beta-quartz O$_{2}$Si; DFT-PBE (remark: doubtful: it includes the strain energy of another functional's geometry); E$_{f}$: -2.68 eV per atom; vs lab value: O2Si (alpha quartz, P3121): formation enthalpy -910.94 kJ/mol, or -3.1471 eV/atom
monoclinic CN$_{5}$Ti$_{6}$ (P2/m, No. 10); DFT-PBEsol; E$_{f}$: -1.80 eV per atom
orthorhombic Ge$_{2}$MoSi$_{2}$W (Amm2, No. 38); PET-OMAD-S (machine-learned potential); E$_{f}$: -0.31 eV per atom
rhombohedral C$_{5}$Si$_{4}$Ti (R3m, No. 160); PET-OMat-S (machine-learned potential); E$_{f}$: -0.18 eV per atom
monoclinic AsGa$_{4}$In$_{2}$Sb$_{5}$ (Pm, No. 6); DFT (r2SCAN); E$_{f}$: -0.22 eV per atom
C54 Ge$_{2}$Ti; DFT (r2SCAN) (remark: doubtful: it includes the strain energy of another functional's geometry); E$_{f}$: -0.40 eV per atom
In5PAs4 (I-4); r2SCAN+rVV10 (remark: doubtful: it includes the strain energy of another functional's geometry); E$_{f}$: -0.36 eV per atom
B-O$_{5}$Ta$_{2}$ (C2/c, No. 15); SCAN (remark: doubtful: it includes the strain energy of another functional's geometry); E$_{f}$: -3.10 eV per atom; vs lab value: O5Ta2 (phase not stated): formation enthalpy -2060 kJ/mol
Ga3Al2InSb6 (Cm); MACE-MPA-0 (machine-learned potential); E$_{f}$: 0.04 eV per atom
rhombohedral InSbSeTe$_{2}$ (R3m, No. 160), two-dimensional crystal, 1 layer thick; r2SCAN+D3(BJ); E$_{f}$: -0.27 eV per atom
orthorhombic ISSb (Pnma, No. 62); PBE+D3(BJ); E$_{f}$: -0.54 eV per atom; vs lab value: ISSb (phase not stated): formation enthalpy -25.4 kcal/mol (vapour pressure measurement)
tetragonal Si$_{2}$W; DFT-PBE; E$_{f}$: -0.34 eV per atom; vs lab value: formation enthalpy -22.4 kcal/mol, or -0.324 eV/atom (tetragonal)
trigonal Br$_{6}$Cs$_{2}$HfTi (P-3m1, No. 164); PET-OMat-S (machine-learned potential); E$_{f}$: -1.48 eV per atom
orthorhombic Al$_{2}$MgO$_{8}$Sc$_{2}$Zn (Imm2, No. 44); DFT (LDA); E$_{f}$: -3.31 eV per atom
rhombohedral Sb$_{2}$SeTe$_{2}$ (R3m, No. 160), two-dimensional crystal, 1 layer thick; optB88-vdW; E$_{f}$: -0.09 eV per atom
Fe2Co3 (I4/mmm); DFT-PBE; E$_{f}$: -0.04 eV per atom